Calculated properties

An O atom (bonded to C, and to Al of the surface) of intact adsorbed HCOOH on bare α-Al2O3(0001) (coverage 0.73 per nm²) was studied in r2SCAN ΔSCF on r2SCAN+rVV10 geometries (remark: not checked against measurements; at best metastable, as a reacted form is lower; less sure, as electrons probably drifted into a level that the hole pulls down), where its EB(O 1s) − EB(O 1s, O bonded to C in HCOOH gas) equals 0.71 eV and its O 1s BE shift due to final-state effects, referenced to O bound to C in HCOOH vapor equals -1.46 eV.

The F(C)–P(Si) center in 4H-carborundum (4H polytype, charge +1, spin 1/2, on the hexagonal site of Si and the quasi-cubic site of C, about C1 symmetry, nucleus: Si with 4 C at 1.88 to 1.90 Å, 2.96 Å from the atom with the most spin) was studied in DD-PBE0 on HSE06 geometries (remark: the isotropic part lacks core polarization), where its isotropic hyperfine interaction with the ²⁹Si nucleus equals -23.3 MHz and its anisotropic ²⁹Si hyperfine constant b (A∥ = a + 2b) equals -1.91 MHz.

Within r2SCAN+rVV10, the reaction MoO2Cl* → MoO2* + Cl* (further dissociation; following MoO2Cl2 → MoO2Cl* + Cl*; the grafted Mo is bonded to two O of the surface) on clean (101) facet of anatase TiO₂ (1.16 nm² surface cell) is found to have a QTAIM (Bader) charge of the reacting O atom at the transition state of -1.22 e, a QTAIM (Bader) charge of the reacting Mo atom at the transition state of 2.69 e and a QTAIM (Bader) charge of the reacting Cl atom at the transition state of -0.64 e.

A Nᵢ center in ruthenium monoaluminide (Pm-3m) (N incorporated from NH₃ with loss of H₂, at its preferred site coordinated to 2 Al and 4 Ru) was studied in r²SCAN (remark: not checked against measurements), where its solution energy without ZPE correction equals 1.44 eV and its ZPE-corrected solution energy equals 1.03 eV.

The N(O)–V(In) center in indium gallium zinc oxide (P2/m) (Ga and Zn arranged in rows, 0 charge state, total spin 1, indium site bonded to 6 O at 2.19 Å on average and oxygen site bonded to 1 Ga and 3 In at 2.15 Å on average, symmetry close to C1) was studied in r2SCAN on HSE06 geometries (remark: such values missed their lab check; not corrected for spin contamination; values under 150 MHz may be the supercell's), where its spin-spin contribution to the zero-field splitting D equals 33204 MHz and its magnitude of the zero-field splitting parameter E (spin-spin contribution only) equals 110 MHz.

Within HSE06 (partly with r2SCAN force constants) + T-matrix and Boltzmann transport, a Mg(Ge) center in germanium-I (charge state -2, free-carrier scattering neglected) (remark: the same calculation in r2SCAN missed its lab check on dopants that give free carriers) is found to have a phononic thermal conductivity at 300 K with 1 × 10¹⁷ defects per cubic centimeter of 66.4 W/(m·K), a lattice component of the thermal conductivity at 300 K with 1 × 10¹⁸ defects per cm³ of 65.4 W/(m·K), a phononic thermal conductivity at 300 K with 1 × 10¹⁹ defects per cubic centimetre of 58.6 W/(m·K), a lattice contribution to the thermal conductivity at 300 K with 1 × 10²⁰ defects per cm³ of 38.5 W/(m·K) and a lattice thermal conductivity (LTC) with 1 × 10^21 defects/cm^3 at T = 300 K of 15.8 W/(m·K).

the gas-phase reaction TeHBr → Te + HBr was studied in ωB97M(2)//PBE0-D3(BJ) (remark: not checked against measurements; spin-orbit coupling is treated only roughly), where its reaction enthalpy ΔHr at T = 298 K equals 115.7 kJ/mol.

One He atom in amorphous silicon oxycarbide with 9% C and no H (modelled as Si42C10O64) (at one cell's lowest site, centred 2.97 Å from the nearest atom of the undisturbed glass, closest contacts He to O 2.98 Å and He to O 2.98 Å) was studied in r2SCAN+rVV10 (remark: not checked against measurements; the glass is a bond-switching model), where its gas insertion energy E_ins (w.r.t. the free gas, negative for binding) equals -0.04 eV and its zero-point correction to the dissolution energy equals 0.01 eV.

the appearance of F⁺ from gaseous CrF₅ under electron impact (co-products: CrF₄ + 2 e⁻) was studied in r2SCAN-D4//ωB97X-D3(BJ) (remark: not checked against measurements), where its 0 K thermochemical limit for the reaction equals 19.54 eV.

Within r2SCAN-D4//ωB97X-D3(BJ), the TaCl⁻ + O dissociation channel of electron attachment to an isolated TaOCl molecule (remark: not checked against measurements; a ground state's spin is unsure; lacks the spin-orbit correction) is found to have a 0 K thermochemical limit for the reaction of 7.35 eV.

Within rev-vdW-DF2//r2SCAN+rVV10, the reaction NH2(surface) + 1/2 Cl2(g) → Cl(surface) + 1/2 N2(g) + H2(g) on rearranged form of amorphous Si3N4 with NH2 and NH, after replacing 3.4 NH2 per nm² by Cl (1.16 nm² cell) (remark: not checked against measurements; a rebuilt layer, which a real surface needn't reach; its edge-sharing tetrahedra may be unusually reactive; one patch of a glass that a learned potential made) is found to have a mean ΔE_rxn from zero up to this coverage of -0.40 eV.

Within r2SCAN+rVV10, tetragonal (P4mm) BaTiO₃(001) sandwiched between RuO₂-terminated SrRuO₃(001) electrodes under short-circuit conditions (17 cation planes thick, ending in BaO, at -2% biaxial strain, cubic perovskite SrRuO3 strained to fit the film, abrupt single-domain model, at the interface that the polarization points away from) (remark: not checked against measurements) is found to have an areal density of O(film)–Ru(electrode) contacts of 6.6 per nm², a shortest O(film)–Ru(electrode) distance of 1.97 Å, an avg. contact length, film O to electrode Ru of 1.97 Å, an areal density of Ba(film)–O(electrode) contacts of 26.5 per nm², a shortest Ba(film)–O(electrode) distance of 2.91 Å and an avg. contact length, film Ba to electrode O of 2.91 Å.